Simulation summary

crystal & space group & system & method & density of states within about 0.2 eV of the Fermi level [states/eV per atom] \\
\hline
(101) Cu₄MoPt₅ surface & P4/mmm, #123 & 8.2 Å thick & HSE & 0.440 \\
(101) Nb₂Ru₅Ti₃ surface & P4/mmm, #123 & 9.0 Å thick & r²SCAN+SOC & 0.698 \\